Computed values

compound	case	theory	remark	result
an O vacancy with added 2 H near the interface of monoclinic HfO2(001) on amorphous SiO2	6.2 Å into the amorphous SiO2 from interface 1	DFT (r2SCAN)	one site in one model; its depth differs with its charge; not checked against measurements	binding energy (positive if bound) relative to 2 free H atoms (charge +1 before and after) 4.40 eV
Ga vacancy with added 2 H near the interface of Si3N4 on the polar faces of Al0.25Ga0.75N	in Al₀.₂₅Ga₀.₇₅N, 3.2 Å from the metal-polar Al₀.₂₅Ga₀.₇₅N(0001)/Si₃N₄ interface (no. 1)	hybrid DFT (HSE06)	one site in one model; not checked against measurements	binding energy (positive if bound) relative to 2 free H atoms (charge 0 before and after) 9.65 eV; binding energy (positive if bound) relative to 2 free H atoms (charge -1 before and after) 9.74 eV; binding energy (positive if bound) relative to 2 free H atoms (Fermi level at mid-gap of Al0.25Ga0.75N) 9.74 eV; binding energy (positive if bound) relative to 2 free H atoms (Fermi level at the CBM of Al0.25Ga0.75N) 6.59 eV
Si vacancy with added 2 H near the interface of HfO2/SiO2 on Si(001)	3.0 Å into the silicon from its upper (001) interface with SiO₂ (interface 1)	DFT (r2SCAN)	one site in one model; not checked against measurements	binding energy (positive if bound) relative to 2 free H atoms (charge -2 before and after) 5.81 eV; binding energy (positive if bound) relative to 2 free H atoms (Fermi level at the CBM of Si) 6.06 eV